First-principles data

crystal & symmetry & system & method & result \\
\hline
ScCo$_3$B$_2$ & P6/mmm & - & r²SCAN & chroma C* 6; perceptual lightness L* 77; a* (+ red, − green) 2; b* component in CIE L*a*b* color space 6; minimum plasma frequency over polarization directions 1.92 eV; solar-weighted absorptance of a planar surface 44 % \\
Nb$_{13}$Pt$_3$ & Fm-3 & wavelength: 633, thickness: 10 & r²SCAN & chroma C* 2; solar-weighted absorptance of a planar surface 31 %; T$_{vis}$ (daylight, 10 nm thick film) 12 %; spectral width of the hyperbolic region 0.00 eV; 633 nm reflectivity contrast between light polarizations 0 points \\
Ti$_3$CSb & Cmcm & wavelength: 633, thickness: 10 & GGA-PBEsol & chroma C* 3; solar-weighted absorptance of a planar surface 47 %; visible light transmittance of a 10 nm thick film 30 %; spectral width of the hyperbolic region 0.00 eV \\
LiLuRh$_2$ & Fm-3m & wavelength: 633, thickness: 10 & GGA-PBEsol & chroma C* 2; solar-weighted absorptance of a planar surface 36 %; T$_{vis}$ (daylight, 10 nm thick film) 26 %; spectral width of the hyperbolic region 0.00 eV; 633 nm reflectivity contrast between light polarizations 0 points; mean absorption cross section per unit volume of a small sphere in water at wavelengths from 400 to 700 nm 19.2 μm² per μm³ \\
BaGaSn & P6$_3$/mmc & wavelength: 1064, thickness: 10 & GGA-PBEsol & chroma C* 7; solar-weighted absorptance of a planar surface 51 %; T$_{vis}$ (daylight, 10 nm thick film) 34 %; spectral width of the hyperbolic region 0.21 eV; 1064 nm reflectivity contrast between light polarizations 3 points \\
Tl$_3$O$_2$ & P-3m1 & wavelength: 633, thickness: 10 & r²SCAN & chroma C* 3; solar-weighted absorptance of a planar surface 67 %; T$_{vis}$ (daylight, 10 nm thick film) 49 %; spectral width of the hyperbolic region 0.00 eV; 633 nm reflectivity contrast between light polarizations 3 points \\
CaZnGa & P-6m2 & wavelength: 633, thickness: 10 & GGA-PBEsol & chroma C* 15; solar-weighted absorptance of a planar surface 34 %; visible light transmittance of a 10 nm thick film 35 %; spectral width of the hyperbolic region 0.00 eV \\
ScGaAl$_2$ & P4/mmm & wavelength: 633, thickness: 10 & GGA-PBE & chroma C* 4; solar-weighted absorptance of a planar surface 36 %; visible light transmittance of a 10 nm thick film 10 %; spectral width of the hyperbolic region 0.00 eV \\
Ir$_3$Pd$_3$Pt$_4$H$_2$ & Pmm2 & wavelength: 633, thickness: 10 & GGA-PBEsol & chroma C* 3; solar-weighted absorptance of a planar surface 20 %; T$_{vis}$ (daylight, 10 nm thick film) 18 %; spectral width of the hyperbolic region 0.00 eV; 633 nm reflectivity contrast between light polarizations 4 points; mean absorption cross section per unit volume of a small sphere in water at wavelengths from 400 to 700 nm 11.2 μm² per μm³ \\
BaAl$_3$Sn & I4mm & wavelength: 633, thickness: 10 & GGA-PBEsol & chroma C* 1; solar-weighted absorptance of a planar surface 37 %; T$_{vis}$ (daylight, 10 nm thick film) 15 %; spectral width of the hyperbolic region 0.00 eV; 633 nm reflectivity contrast between light polarizations 0 points \\
Sr$_2$PdSiC$_6$ & R3m & wavelength: 800, thickness: 10 & GGA-PBEsol & chroma C* 22; solar-weighted absorptance of a planar surface 43 %; T$_{vis}$ (daylight, 10 nm thick film) 61 %; spectral width of the hyperbolic region 0.83 eV; 800 nm reflectivity contrast between light polarizations 49 points \\
SrPd2In2 & I4/mmm & wavelength: 633, thickness: 10 & GGA-PBEsol & chroma C* 27; solar-weighted absorptance of a planar surface 32 %; T$_{vis}$ (daylight, 10 nm thick film) 53 %; spectral width of the hyperbolic region 0.00 eV; 633 nm reflectivity contrast between light polarizations 6 points \\
CaIn$_2$Sn & P4/mmm & wavelength: 532, thickness: 10 & GGA-PBEsol & chroma C* 1; solar-weighted absorptance of a planar surface 19 %; T$_{vis}$ (daylight, 10 nm thick film) 23 %; spectral width of the hyperbolic region 0.00 eV; 532 nm reflectivity contrast between light polarizations 3 points \\
ScAl$_2$ & P6$_3$/mmc & wavelength: 231, thickness: 10 & r²SCAN & chroma C* 3; solar-weighted absorptance of a planar surface 40 %; T$_{vis}$ (daylight, 10 nm thick film) 18 %; spectral width of the hyperbolic region 0.00 eV; 231 nm reflectivity contrast between light polarizations 2 points \\
Ca2Al5Si & P4/mmm & wavelength: 532, thickness: 10 & GGA-PBEsol & chroma C* 2; solar-weighted absorptance of a planar surface 26 %; T$_{vis}$ (daylight, 10 nm thick film) 13 %; spectral width of the hyperbolic region 0.00 eV; 532 nm reflectivity contrast between light polarizations 4 points \\
ThNiGeSi & Cmcm & wavelength: 633, thickness: 10 & GGA-PBEsol & chroma C* 5; solar-weighted absorptance of a planar surface 41 %; visible light transmittance of a 10 nm thick film 24 %; spectral width of the hyperbolic region 0.00 eV \\